Computed values

CsNpBS4 (P21/m) was studied in DFT-r2SCAN, where its average atomic basin volume of cesium from Bader analysis equals 37.8 Å^3, its average atomic basin volume of neptunium from Bader analysis equals 19.0 Å^3, its average atomic basin volume of boron from Bader analysis equals 3.7 Å^3 and its average atomic basin volume of sulfur from Bader analysis equals 27.8 Å^3. Within DFT-r2SCAN, Au3NiY2 (Pmm2) is found to have an imaginary part of the interband dielectric function at 0.5 eV of 44, an imaginary part of the interband dielectric function at 0.75 eV of 31, an imaginary part of the interband dielectric function at 1 eV of 26, an imaginary part of the interband dielectric function at 1.25 eV of 20, an imaginary part of the interband dielectric function at 1.5 eV of 19 and an imaginary part of the interband dielectric function at 2 eV of 14. Th5Sb4As (R-3m) was studied in r2SCAN+rVV10, where its spectral position of the reflectivity minimum equals 690 nm and its reflectivity at the dip equals 23 %. Within DFT-r2SCAN, Sc2SrF8 (C2/m) is found to have a C46 of -15.1 GPa. Within DFT-r2SCAN, BiGa2Mg (P4/mmm) is found to have a Bader partial charge averaged over Mg sites of 1.51 e, a Bader partial charge averaged over Ga sites of -0.23 e and a Bader partial charge averaged over Bi sites of -1.06 e. Sn5Te4S (R3m) was studied in r2SCAN+rVV10, where its minimum tin–sulfur bond distance d_min equals 2.88 angstrom and its minimum tin–tellurium bond distance d_min equals 3.10 angstrom. Cu4Yb2As3 (P-62m) was studied in DFT-r2SCAN, where its real part of the relative permittivity at 633 nm equals 12 and its dielectric loss factor ε″ at 633 nm wavelength equals 9.3. Within DFT-r2SCAN, Ga2MgS4 (I-4) is found to have an absolute value of eQV_zz/h at the sulfur nucleus of 16.9 MHz and a highest-frequency S NQR line of 9.30 MHz. GaCrRuO6 (P42nm) was studied in r2SCAN+U, where its volume equals 10.0 Å³/atom. Within r2SCAN+rVV10, GaNaBr4 (Pnma) is found to have a hydrostatic pressure coefficient of the energy gap of -48.7 meV/GPa, a theoretical band-gap deformation potential dE_g/d ln V of 0.59 eV, a theoretical dE_g^dir/d ln V of 0.59 eV and an incompressibility K of 12.2 GPa. ZnCuHf2 (Amm2) was studied in DFT-r2SCAN, where its spectral position of the reflectivity minimum equals 400 nm and its reflectivity at the dip equals 33 %. Within DFT-r2SCAN, MnCa2P2 (Ibam) is found to have a theoretical band gap of 1.36 eV. Within DFT-r2SCAN, SnGa8In3 (R3m) is found to have an occupation n_4p per Ga atom of 1.8, an occupied Ga 4p band center relative to the Fermi level of -4.31 eV, an occupation n_5s per Sn atom of 1.6, an occupied Sn 5s band center relative to the Fermi level of -6.07 eV, an occupation n_5p per Sn atom of 2.0 and an occupied Sn 5p band center relative to the Fermi level of -3.24 eV. Within r2SCAN+rVV10, ScPTe (Pmmn) is found to have a ρλ product along the least favorable axis of 450 ×10⁻¹⁶ Ω m². Within DFT-HSE06, C4H6N6O (Cc) is found to have a theoretical minimum direct band gap of 5.38 eV and a bandgap calculated with spin–orbit coupling (SOC) of 5.38 eV. Cs3SrCu2(SCN)7 (I-42m) was studied in DFT-r2SCAN, where its ΔE(VB1–VB2) equals 0.00 eV. Within DFT-HSE06, Ba3SrO4 (Cmmm) is found to have a theoretical minimum direct band gap of 3.39 eV and a bandgap calculated with spin–orbit coupling (SOC) of 3.30 eV. Pt9PdSb2 (P4/mmm) was studied in DFT-r2SCAN, where its ρλ product along the least favorable axis equals 23.7 ×10⁻¹⁶ Ω m². VCrFeGe (F-43m) was studied in DFT-r2SCAN, where its color coordinate L* equals 82, its a* coordinate in CIELAB color space equals -3, its CIELAB b* equals 0.00 and its chroma in the CIE L*a*b* colour space equals 3. Within DFT-r2SCAN, R-phase NiTi (P-3) is found to have a color coordinate L* of 73, an a* coordinate in CIELAB color space of 3, a CIELAB b* of -6 and a chroma in the CIE L*a*b* colour space of 7. Within r2SCAN shifted to the HSE06 gap, AcRb2CsF6 (C2/m) is found to have a photon energy hν at the 1 per micron onset of direct absorption of 7.80 eV, a theoretical absorption onset relative to the band gap of 0.62 eV, a photon energy hν at the 10 per micron onset of direct absorption of 8.81 eV, a direct optical absorption coefficient α at λ = 589 nm of 0.00 per μm and an ideal solar cell efficiency η (thickness L = 0.5 μm, direct absorption) of 0.0 %. Within r2SCAN+rVV10, In2Ba5P6 (Pbam) is found to have a shear modulus of 28.8 GPa, a Young's modulus (Y) of 71.3 GPa, a Poisson ratio of 0.24, a crystallographic density Dx of 4.71 g/cm^3, an incompressibility K of 45.0 GPa and a universal elastic anisotropy index of 0.10. Within DFT-HSE06, Rb2PbGeI6 (Fm-3m) is found to have a theoretical minimum direct band gap of 1.20 eV, a bandgap calculated with spin–orbit coupling (SOC) of 0.34 eV and a theoretical direct gap Eg,dir with spin-orbit coupling included of 0.34 eV. Within r2SCAN+rVV10, BiRa2I (R-3m) is found to have a Bader partial charge averaged over Ra sites of 1.36 e, a Bader partial charge averaged over Bi sites of -1.86 e and a Bader partial charge averaged over I sites of -0.87 e.